Simulation summary

Cd3 Nb2 P4 [P-43m], Al dopant on a Cd site (Al_Cd), 1 out of 12; PBEsol; electronic density of states near the Fermi level (within about 0.4 eV) 0.554 states/eV per atom